Calculated properties

gaseous Fe(NO), name: nitrosyliron; G0W0@ωB97X-D3(BJ)//ωB97X-D3(BJ) (remark: not checked against measurements; a ground state's spin is unsure; spin-contaminated); binding energy of occupied level 13 (counted from the highest, with levels of like energy grouped) 22.8 eV; binding energy of occupied level 14 (counted from the highest, with levels of like energy grouped) 34.9 eV; binding energy of occupied level 15 (counted from the highest, with levels of like energy grouped) 36.1 eV
gaseous ZrH(iPr)3, name: hydridotriisopropylzirconium; G0W0@ωB97X-D3(BJ)//ωB97X-D3(BJ) (remark: not checked against measurements); binding energy of occupied level 13 (counted from the highest, with levels of like energy grouped) 18.7 eV; binding energy of occupied level 14 (counted from the highest, with levels of like energy grouped) 22.3 eV; binding energy of occupied level 15 (counted from the highest, with levels of like energy grouped) 24.3 eV; binding energy of occupied level 16 (counted from the highest, with levels of like energy grouped) 24.6 eV; binding energy of occupied level 17 (counted from the highest, with levels of like energy grouped) 35.6 eV
gaseous MoOF3, name: trifluorooxomolybdenum; G0W0@ωB97X-D3(BJ)//ωB97X-D3(BJ) (remark: not checked against measurements); binding energy of occupied level 13 (counted from the highest, with levels of like energy grouped) 29.6 eV; binding energy of occupied level 14 (counted from the highest, with levels of like energy grouped) 36.4 eV; binding energy of occupied level 15 (counted from the highest, with levels of like energy grouped) 37.0 eV
gaseous NEtMe, name: ethylmethylaminyl radical; G0W0@ωB97X-D3(BJ)//ωB97X-D3(BJ) (remark: not checked against measurements); binding energy of occupied level 13 (counted from the highest, with levels of like energy grouped) 19.7 eV; binding energy of occupied level 14 (counted from the highest, with levels of like energy grouped) 21.7 eV; binding energy of occupied level 15 (counted from the highest, with levels of like energy grouped) 24.2 eV; binding energy of occupied level 16 (counted from the highest, with levels of like energy grouped) 27.5 eV; binding energy of occupied level 17 (counted from the highest, with levels of like energy grouped) 28.4 eV